crystal  space group  case  functional  remark  peak τ-scaled power factor σS²/τ at room temperature [×10¹⁰ W/(m K² s)]  peak τ-scaled power factor σS²/τ at 600 K [×10¹⁰ W/(m K² s)]  peak τ-scaled power factor σS²/τ at 900 K [×10¹⁰ W/(m K² s)]
Sr6Cu(CN2)2N3  P21/c  holes  r2SCAN + spin-orbit coupling  The undoped crystal's own electrons and holes change the coefficient by 10 μV/K or more up to 10¹⁸ per cm³ at 900 K, and the second set's often at heavier doping and lower temperature too. Those values hang on the gap, and on giving electrons and holes the same relaxation time. r2SCAN usually makes a gap too narrow. HSE06 gives these bands a gap of 2.31 eV; The holes are so heavy that they may hop rather than move in bands, which the calculation assumes  7.8  7.2  6.9
Ba3ScTe5  P63/mcm  holes  HSE06 + spin-orbit coupling  -  0.59  0.066  0.11